Computed values

When tetragonal Ruddlesden-Popper Sr3Hf2O7 (I4/mmm) is calculated with RPBE, the theoretical Eg (direct) is 3.943 eV.
We ran HSEsol on strontium titanate (Amm2, orthorhombic) and found that its theoretical Eg (direct) is 3.667 eV. Experimentally, SrTiO3 (cubic perovskite) has a smallest direct gap of 3.75 eV (298 K, Gamma-Gamma).